Calculated properties

formula & space group & case & functional & remark & result \\
\hline
In3Al3NP5 & P3m1 & +1% uniaxial strain along [1-100] & r2SCAN & - & lowest zone-center optical phonon frequency (negative if imaginary) 39.56 cm^-1 \\
Sr$_{2}$CaAg$_{3}$ & #123 & - & BLYP & - & mean density of states in a window of roughly ±0.2 eV centred on E$_{F}$ 0.816 states/eV per atom \\
CdZn$_{2}$Te$_{3}$ & #156 & at a pressure of 1.5 GPa & PBEsol+D3(BJ) & - & average volume per atom 28.8 Å³/atom \\
Sc$_{2}$CuPd & #225 & lattice parameters set to Sc$_{2}$PtPd values & r2SCAN & without LO-TO splitting & top zone-centre optical mode 237 cm^-1 \\
LuBr$_{2}$I & #63 & - & PBE0-1/3 & - & calculated VBM–CBM gap 4.76 eV \\
CaLa$_{2}$Cu & #99 & - & r2SCAN & - & ρ 5.169 g cm⁻³; mean NN distance 3.245 Å; a-axis length 3.656 Å; c-axis length 9.167 Å; ⟨d$_{NN}$⟩ (Cu site, 8-fold coordination) 3.117 Å \\
W$_{4}$AlGe & #97 & - & RPA@r2SCAN & - & formation enthalpy 0.20 eV atom⁻¹ \\
Sc$_{4}$As$_{3}$Se & #221 & - & HSE06 & - & lowest zone-center optical phonon frequency (negative if imaginary) 105.4 cm^-1 \\
thortveitite-type Sc$_{2}$Ge$_{2}$O$_{7}$ & #12 & - & HSE06 & - & calculated minimum direct band gap 6.412 eV \\
TiTa4 & R-3m & -1.2% biaxial strain in the (0001) plane & r2SCAN & - & relative change in the (0001) interplanar spacing 1.237 % \\
Cr$_{4}$IrRh$_{3}$ & #139 & - & HSE06 & - & polycrystalline shear wave velocity 3.937 km s⁻¹; θ$_{D}$ from elastic constants 561.6 K \\
ScSb$_{3}$Se$_{6}$ & #160 & - & r2SCAN+D3(BJ) & - & electron effective mass 0.23 m_e \\
ZnIn$_{2}$ & #140 & - & r2SCAN & - & bulk modulus 51 GPa \\
A15 V$_{3}$Ir & #223 & shear strain of +0.75% between the [001] and [110] directions & PBEsol & - & lowest zone-center optical phonon frequency (negative if imaginary) 135.9 cm^-1 \\
SrIn$_{2}$H$_{2}$ & #164 & - & WC & - & mean density of states in a window of roughly ±0.2 eV centred on E$_{F}$ 0.055 states/eV per atom \\
Li$_{2}$CdSnBr$_{6}$ & #146 & (10$\bar{1}$0) biaxial strain, ε = -1.5% & r2SCAN & - & average volume per atom 27.3 Å³/atom \\
RuAl2 & I4/mmm & +2.25% uniaxial strain along [001] & N12 & - & average volume per atom 13.8 Å³/atom \\
YGaN$_{2}$ & #115 & uniaxial [100] strain of -0.5% & r2SCAN & - & calculated minimum direct band gap 2.120 eV \\
Cu2Si & Fm-3m & - & PBEsol & - & formation enthalpy 0.03 eV atom⁻¹ \\
ZrSi2-type HfSi$_{2}$ & - & at a pressure of 8 GPa & vdW-DF3-opt1 & - & mean density of states in a window of roughly ±0.2 eV centred on E$_{F}$ 0.208 states/eV per atom \\
Y$_{2}$Pt$_{3}$NiAl$_{2}$ & #156 & - & PBEsol+DMFT & - & max. long-lived d moment (PM state) 0.033 μB; largest equal-time local magnetic moment of any d shell 0.979 μB; quasiparticle mass enhancement 1.057 \\
PbGe$_{3}$Si & #44 & uniaxial ε_[010] = +3%, ε$_{⊥}$ = 0 & HSE06 & - & calculated VBM–CBM gap 0.00 eV \\
Rb$_{2}$CuAgZn$_{2}$Se$_{4}$ & #12 & uniaxial [100] strain of -2.4% & WC & - & calculated VBM–CBM gap 1.52 eV \\
Ba$_{4}$SbAs & #63 & - & HSE06 & - & formation enthalpy -0.98 eV atom⁻¹ \\
Pt3Zn2Al & Cmmm & - & HSE06 & - & mean density of states in a window of roughly ±0.2 eV centred on E$_{F}$ 0.213 states/eV per atom \\
Ca$_{3}$BeN$_{2}$O & #123 & - & r2SCAN & - & electron effective mass 0.37 m_e \\
InSn$_{3}$C$_{3}$N & #6 & - & LAK & - & electron effective mass 0.12 m_e \\
NaGeP & R3m & - & SCAN & - & electron effective mass 0.28 m_e \\
Fr$_{2}$CsH$_{3}$ & #139 & lattice parameters set to Fr$_{2}$RbH$_{3}$ values & r2SCAN & - & static dielectric constant 9.2 \\
AlB2N3 & Cmc21 & - & PBEsol & without LO-TO splitting & top zone-centre optical mode 1109 cm^-1 \\
Cs$_{2}$PdC$_{2}$ & #164 & - & HSE06 & - & calculated VBM–CBM gap 2.63 eV \\
NaInBr$_{4}$ & #82 & - & PET-OMat-S+D3(BJ) (machine-learned potential) & - & formation enthalpy -1.30 eV atom⁻¹ \\